DFT results

Task: estimate the hybrid DFT (HSE06) result for cadmium zirconium fluoride (CdZrF6) (R-3, rhombohedral) (remark: doubtful: it includes the strain energy of another functional's geometry).
Answer: energy of formation -3.4 eV per atom

Q: What does PET-OMat-S (machine-learned potential) give for zinc vanadium selenide (Zn2VSe4) (I-4, tetragonal) ((001) biaxial strain, ε = +2.4%)?
A: The volume is 25 Å³ per atom.

Q: What does vdW-DF3-opt2 give for Al4BN4Sb (R3m, rhombohedral) (remark: doubtful: it includes the strain energy of another functional's geometry)?
A: The energy of formation is -0.9 eV per atom.

Q: What does PET-OMAD-S (machine-learned potential) give for cesium lithium zinc telluride (CsLiZnTe2) (I-4m2, tetragonal)?
A: The shear modulus (Hill average) is 14.35 GPa, the Young's modulus (Hill average) is 35.15 GPa, the elastic constant C11 is 47.04 GPa, the elastic constant C12 is 7.42 GPa, the elastic constant C13 is 13.09 GPa and the elastic constant C33 is 31.79 GPa.

Q: What does DFT-PBEsol give for ordered Ga0.5Al0.5P0.5As0.5 (Pmm2, orthorhombic) (remark: without LO-TO splitting)?
A: The top optical phonon is 423 cm⁻¹.

Q: What does hybrid DFT (HSE06) give for Mg6SeS2Te3 (P31m, trigonal) ((0001) biaxial strain, ε = -0.5%)?
A: The mean electron mass is 0.24 electron masses.

Task: estimate the HLE17 result for Ta4Co intermetallic (Ibam, orthorhombic).
Answer: calculated band gap 0.0 eV

Task: estimate the DFT-PBEsol result for KZn2I5 (C2).
Answer: lowest optical phonon at the zone centre (negative if imaginary) -27.35 cm⁻¹, mean electronic relative permittivity 3.978 and long-wavelength refractive index (mean over directions) 1.994

Task: estimate the LC-ωPBE result for magnesium niobium oxide (Mg3Nb6O11) (P-3m1, trigonal) ((10-10) biaxial strain, ε = +1.5%).
Answer: calculated band gap 6.3 eV

Q: What does DFT (r2SCAN) give for SnSi8C (R3m, rhombohedral) (under 3 GPa)?
A: The change in volume is -3.050 %.

Q: What does DFT (r2SCAN) give for Au8In intermetallic (I4/mmm, tetragonal) (uniaxial [110] strain of -1.5%)?
A: The energy relative to the unstrained cell is 0.300 meV/atom and the uniaxial stress, positive in tension is -0.355 GPa.

Q: What does DFT (r2SCAN) give for Fe2TeS6 (P42/mnm) (at 15 GPa)?
A: The volume is 16 Å³ per atom.

Task: estimate the B1WC result for palladium niobium sulfide (Pd3Nb2S8) (P-3m1, trigonal).
Answer: calculated band gap 2.0 eV

Q: What does PET-MAD-S 1.6+D3(BJ) (machine-learned potential) give for C5H3Br2N (Fmm2, orthorhombic)?
A: The volume is 14 Å³ per atom.

Q: What does optB88-vdW give for SrAu4Sb4 (I4/m)?
A: The density of states within about 0.2 eV of the Fermi level is 0.268 states/eV per atom.

Task: estimate the DFT (LDA) result for BiTaS4 (C2/m).
Answer: density of states within about 0.2 eV of the Fermi level 0.129 states/eV per atom